r2SCAN+rVV10 gives the (100) surface of Li2SiTeSe2 (Cmc21) (against: water) an ionization potential (semilocal DFT) of 5.61 eV and a semilocal EA of 3.27 eV.
RPBE gives the (110) surface plane of Sn$_{8}$Zn$_{8}$Au$_{7}$Ir (P$\bar{4}$2m, No. 111) (remark: relaxed again to a volume 8% larger than its try's) a RPBE adsorption energy of S of -0.64 eV.
r²SCAN gives Ti$_{7}$N$_{9}$ (P4/mmm, No. 123) a mean atomic volume of 10 Å3/atom.
r²SCAN gives the (001) surface plane of CoFeMn (P2$_{1}$/m, No. 11) a surface energy of 2.7 J/m².
r2SCAN+rVV10 predicts that Sb4TeSe5 (C2/m) has a magnetic moment per atom of 0.0 μ_B/atom.
r²SCAN predicts that IrScY$_{2}$S$_{6}$ (P2$_{1}$/c, No. 14) has a calculated bandgap energy of 1.0 eV.
r2SCAN, with faces that a learned potential relaxed and DFT didn't gives SrH$_{2}$Te$_{2}$O$_{8}$ (P2$_{1}$/c, No. 14) an E$_{form}$ of a 5 nm particle from MLFF-relaxed slabs not re-relaxed in DFT of -1.375 eV atom⁻¹.
r²SCAN gives La23Ti (P63/mcm) a D$_{calc}$ of 6.09 g/cc, an E$_{coh}$ per atom of 3.93 eV atom⁻¹ and a DOS(E$_{F}$) of 1.218 per eV per atom.
HSE predicts that Ga$_{2}$ZnSiN$_{4}$ (Pmn2$_{1}$, No. 31) has a formation enthalpy of -0.7 eV atom⁻¹.
PET-MAD, on structures that it relaxed and DFT didn't gives the (0001) surface plane of AlHf$_{2}$N MAX phase (remark: on the Al side of (0001), with the saddle 0.35 eV below the gas) an energy barrier for dissociating gaseous H$_{2}$O on the surface from a machine learning force field (MLFF), with structures optimised by the same model of 0.00 eV.
r2SCAN+rVV10 predicts that the (11-23) surface of Tl3SbS3 (R3m) has a surface energy of 0.3 J/m².
r²SCAN gives Al$_{10}$MgLi$_{8}$O$_{20}$ (P$\bar{1}$, No. 2) a B$_{0}$ of 158 GPa.